compound  symmetry  system  method  remark  direct multiphonon electron capture cross-section at room temperature, charge state +2 [cm²]
rutile TiO2  P42/mnm  W on Ti's site, net spin 0 μB at charge +2 and 1 μB at charge +1  DD-r²SCAN + one-dimensional multiphonon theory with HSE06 coupling  depends on the cell's size; from an extrapolated curve; other routes probably dominate; such values missed their lab check badly, and real capture can be far faster  2.5e-15